First-principles data

HfWNi$_4$ (C2/m), (100) surface plane, thickness t = 7.8 Å by DFT (PBE) -> work function 4.2 eV
CdCl$_2$, point defect V$_\text{Cl}$ (q = 0) in a sheet, 36-atom supercell by WC (remark: doubtful: a missing or small moment may come from starting with too little spin, or none) -> work function 5.3 eV
hawleyite (CdS), (110) surface plane, thickness t = 14.4 Å by PET-MAD-S 1.6 (machine-learned potential) -> surface energy 0.5 J/m2
Ti2SiO6 (C2) by revPBE (remark: doubtful: it includes the strain energy of another functional's geometry) -> formation energy -2.9 eV/atom